Computed values

* Pd3Pb3Bi4 (I4/m), slab: large: r2SCAN (remark: +1.08 eV on another face) difference in adsorption energy (H minus CO) at the r2SCAN level 1.38 eV
* Lu4Sc11O21 (P-1), (010) surface: PBEsol E_surf 1.22 J/m^2